| Formula | Space group | System | Theory | Remark | Result |
|---|---|---|---|---|---|
| cubic Cu₃N | - | molybdenum substituting for copper, site fraction 1/24 | PBEsol+DMFT | - | largest lasting magnetic moment of any d shell in the paramagnetic regime 1.561 μB; largest equal-time local magnetic moment of any d shell 2.178 μB |
| VFe2SnPb2 | Amm2 | - | PBEsol+DMFT | - | largest lasting magnetic moment of any d shell in the paramagnetic regime 2.065 μB; largest equal-time local magnetic moment of any d shell 2.449 μB |
| orthorhombic NbTi₃ (010) | Amm2, orthorhombic | 4.7-Å-thick slab | PBEsol+DMFT | - | largest lasting magnetic moment of any d shell in the paramagnetic regime 0.403 μB; largest equal-time local magnetic moment of any d shell 1.816 μB; QP mass enhancement 1.299 |
| Co4Ni | - | (110) film, about 8 Å thick ({210} on the underlying cubic axes) | PBEsol+DMFT | - | largest lasting magnetic moment of any d shell in the paramagnetic regime 1.599 μB; largest equal-time local magnetic moment of any d shell 1.868 μB; QP mass enhancement 3.752 |
| hexagonal NiGdP | P6₃/mmc, hexagonal | - | PBEsol+DMFT | - | largest lasting magnetic moment of any d shell in the paramagnetic regime 0.024 μB; largest equal-time local magnetic moment of any d shell 0.984 μB |
| triclinic CuMg₂As₂O₈ | P1̄, triclinic | neutral helium in an interstitial position, periodic cell with 26 atoms | PBEsol+DMFT | - | largest lasting magnetic moment of any d shell in the paramagnetic regime 0.870 μB; largest equal-time local magnetic moment of any d shell 0.943 μB |
| orthorhombic Rh₃Mn₂Si | Cmmm, orthorhombic | - | PBEsol+DMFT | - | largest lasting magnetic moment of any d shell in the paramagnetic regime 3.954 μB; largest equal-time local magnetic moment of any d shell 4.056 μB |
| Magnéli phase Ti₅O₉ | - | cobalt substituting for titanium (site 5 of 6), site fraction 1/10 | PBEsol+DMFT | - | largest lasting magnetic moment of any d shell in the paramagnetic regime 2.817 μB; largest equal-time local magnetic moment of any d shell 2.860 μB |
| tetragonal CuCaO₂ | P4/mmm, tetragonal | - | PBEsol+DMFT | - | largest lasting magnetic moment of any d shell in the paramagnetic regime 0.222 μB; largest equal-time local magnetic moment of any d shell 0.788 μB |
| Ca4FeNi2C5 | C2/m | - | PBEsol+DMFT | not the ground state | largest lasting magnetic moment of any d shell in the paramagnetic regime 1.750 μB; largest equal-time local magnetic moment of any d shell 2.216 μB; QP mass enhancement 3.843 |
| B19 VPt | Pmma | (001) surface, 4.7 Å film | PBEsol+DMFT | - | largest lasting magnetic moment of any d shell in the paramagnetic regime 0.786 μB; largest equal-time local magnetic moment of any d shell 2.078 μB; QP mass enhancement 1.682 |
| NbFeIrAl | F-43m | neutral Nb vacancy, 32-atom cell | PBEsol+DMFT | - | largest lasting magnetic moment of any d shell in the paramagnetic regime 0.756 μB; largest equal-time local magnetic moment of any d shell 1.827 μB |